Within optB86b-vdW on r²SCAN geometries, Fe diffusion by exchange with a vacancy in ZrC (zirconium carbide) (Fm-3m) (on the Zr sublattice, in a pair with one Zr vacancy) is found to have a Fe magnetic moment in the lowest-energy configuration of 1.27 Bohr magnetons.

Iron as a solute on the (111) face of Pt (platinum) (Fm-3m) (substitutional Fe in the topmost Pt layer midway between close-packed steps (type B, triangular microfacet), Fe–Fe spacing 8.3 Å in the step direction, unreconstructed vicinal (332) with 12.8 Å terraces) was studied in PBEsol, where its μ(Fe) equals 3.2 Bohr magnetons.

The Fe interstitial in Zr (zirconium) (P6_3/mmc) was studied in r2SCAN, where its μ(Fe) equals 0 Bohr magnetons, its V_rel equals 12.5 Å3 and its shortest Fe-Zr interatomic distance equals 2.40 Å.

Diffusion of interstitial Fe in Ti5Si3 (pentatitanium trisilicide) (P6_3/mcm) was studied in PBEsol on r²SCAN geometries, where its local magnetic moment on Fe in the transition state equals 0 Bohr magnetons.

Within optB86b-vdW on r²SCAN geometries, Fe diffusion by exchange with a vacancy in VN (vanadium nitride) (P-6m2) (substituting for V, as a complex with a vacant V site) is found to have a local magnetic moment on Fe in the transition state of 1.97 Bohr magnetons.

Within optB86b-vdW on r²SCAN geometries, a Fe atom occupying an Al lattice site in ScAl (Pm-3m) is found to have a μ(Fe) of 1.19 Bohr magnetons.